formula & symmetry & theory & largest ω$_{LO}$ among the polar modes [cm⁻¹] \\
\hline
vanadium dioxide & I4/m & r2SCAN+U and HSE06 & 849 \\